With DFT-PBEsol, we obtain for SbB$_4$N$_5$ (I$\bar{4}$) a volume of 8 Å^3/atom. Calculations on B$_5$P$_2$BiSb$_2$ (R3m) with DFT-r2SCAN yield a volume of 16 Å^3/atom. Calculations on MgAu2Ga (Fm-3m) with DFT-r2SCAN yield a ΔH$_f$ of -0.4 eV per atom. As measured, Sb2S3 (antimonite, Pnma) has a band gap of 1.7 eV. With DFT-HSE06, we obtain for Sb$_2$S$_3$ (Fddd) a calculated bandgap of 0.7 eV.